crystal, space group, theory, result
(NH4)2PaF7, P21/c, r2SCAN+rVV10, hole effective mass along b 4.6 m0; m* of holes at 6° from the a-axis 8.1 m0
RbMg(CO3)F, P-62m, DFT (r2SCAN), basal-plane hole effective mass 2.3 m0
La2AcO4Br, P4/mmm, DFT (r2SCAN), basal-plane hole effective mass 1.3 m0
Tl4Ru2OCl10, I4/mmm, r2SCAN+rVV10, basal-plane hole effective mass 1.4 m0; hole effective mass along the c axis 0.59 m0
Ca2Zn2As3, C2/m, DFT (r2SCAN), hole effective mass along b 0.16 m0; hole effective mass at 3° from the normal to the ab plane 0.63 m0; m* of holes at 3° from the a-axis 3.0 m0
K2Ag(CO3)2, C2/m, DFT (r2SCAN), hole effective mass along b 0.17 m0; hole effective mass at 22° from the normal to the ab plane 48 m0
C6H6CaCl2N2O, Pc, r2SCAN+rVV10, valence-band hole effective mass at an angle of 12° to c 5.2 m0; hole effective mass at 12 degrees from the direction perpendicular to the bc plane 15 m0
NaSr3IrO6, R-3c, DFT (r2SCAN), basal-plane hole effective mass 6.7 m0; hole effective mass along the c axis 20 m0
Sr2ZnAsP, P21/m, r2SCAN+rVV10, hole effective mass along b 0.11 m0; valence-band hole effective mass at an angle of 8° to c 0.76 m0; hole effective mass at 8 degrees from the direction perpendicular to the bc plane 1.6 m0
KPbAs, P63mc, r2SCAN+rVV10, basal-plane hole effective mass 0.66 m0; hole effective mass along the c axis 0.27 m0
Na2Zn2TeO6, C2/m, DFT (r2SCAN), hole effective mass along b 1.7 m0; hole effective mass at 16 degrees from the direction perpendicular to the bc plane 5.4 m0; valence-band hole effective mass at an angle of 16° to c 18 m0
ordered W0.5Mo0.5SeS, P-3m1, r2SCAN+rVV10, basal-plane hole effective mass 0.63 m0; hole effective mass along the c axis 5.1 m0
Hg11Ga4P4Cl16, C2/m, r2SCAN+rVV10, hole effective mass along b 2.7 m0; hole effective mass along [100] 8.4 m0
K2CdZr3S8, R3m, r2SCAN+rVV10, basal-plane hole effective mass 0.66 m0; hole effective mass along the c axis 8.3 m0
CaPu(BO3)2, R-3, DFT (r2SCAN), basal-plane hole effective mass 6.6 m0
CH7CuN9, C2/c, r2SCAN+rVV10, hole effective mass along [100] 0.63 m0; hole effective mass along b 2.6 m0; effective hole mass along the ab-plane normal 40 m0
NaCa2SbBr8, P2/m, r2SCAN+rVV10, hole effective mass at 18° from the normal to the ab plane 0.69 m0; m* of holes at 18° from the a-axis 2.3 m0; hole effective mass along b 2.9 m0
YAuSnSe3, Pnma, r2SCAN+rVV10, hole effective mass along [100] 0.27 m0; hole effective mass along b 0.69 m0; hole effective mass along the c axis 0.70 m0
LiPbI3, P21/m, r2SCAN+rVV10, hole effective mass along b 1.1 m0; effective hole mass mh parallel to [10−1] 1.5 m0; hole eff. mass (21° from [101]) 1.7 m0
ordered Rb1.5K0.5AgH3, P-3m1, DFT (r2SCAN), basal-plane hole effective mass 5.9 m0; hole effective mass along the c axis 3.6 m0
Sr4Se3S, R-3m, r2SCAN+rVV10, basal-plane hole effective mass 0.84 m0; hole effective mass along the c axis 1.1 m0
Ba3TiNb4O15, P4bm, DFT (r2SCAN), hole effective mass along the c axis 1.2 m0
KAs4O6At, P6/mmm, r2SCAN+rVV10, basal-plane hole effective mass 0.62 m0; hole effective mass along the c axis 3.4 m0
TlSbF4, P21/c, DFT (r2SCAN), valence-band hole effective mass at an angle of 7° to c 2.1 m0; hole effective mass along b 2.4 m0; hole effective mass at 7 degrees from the direction perpendicular to the bc plane 6.8 m0
Ba5Al2As6, Pbam, r2SCAN+rVV10, hole effective mass along the c axis 0.29 m0; hole effective mass along b 1.7 m0; hole effective mass along [100] 17 m0
RbTlAg2Cl6, R3, r2SCAN+rVV10, basal-plane hole effective mass 2.5 m0; hole effective mass along the c axis 1.5 m0
Rb6HgS4, P63mc, r2SCAN+rVV10, basal-plane hole effective mass 18 m0; hole effective mass along the c axis 3.0 m0
Rb6Ta4S25, C2/c, r2SCAN+rVV10, hole effective mass at 25° from the normal to the ab plane 42 m0
C17H14Cl2O4, P-1, r2SCAN+rVV10, hole effective mass mh* at 16° from [010] 14 m0; m* of holes at 22° from the a-axis 36 m0
Sr2MoO4, Pbca, r2SCAN+U, hole effective mass along [100] 1.1 m0; hole effective mass along the c axis 1.2 m0
HgZn2Se3, Cc, r2SCAN+rVV10, hole effective mass at 13° from the normal to the ab plane 0.51 m0; m* of holes at 13° from the a-axis 0.73 m0; hole effective mass along b 0.97 m0
NdOsH5, Cmcm, DFT (r2SCAN), hole effective mass along the c axis 0.59 m0; hole effective mass along [100] 3.1 m0; hole effective mass along b 11 m0